{"compound": "Fe4Pd2AlBi", "space_group": "No. 160", "method": "DFT-PBEsol", "volume [Å^3/atom]": 14.2}